Calculated properties

| Crystal | System | Theory | Remark | ¹⁷O QCC (C_Q) [MHz] |
|---|---|---|---|---|
| amorphous multicomponent oxide with In, Ga and Zn cations in a mole ratio of 1:4:1 | O atom (bonded to 1 In and 2 Ga; to 1 In, 2 Ga and 1 Zn without the defect; 3.48 Å from the defect) at interstitial H (charge +1; as a hydroxyl; nearest metals In at 2.4 Å, Ga at 2.5 Å, Ga at 2.6 Å, Ga at 2.8 Å and Ga at 3.0 Å) | HSE06 on r2SCAN geometries | such values missed their lab check; a learned potential made the glass | 5.63 |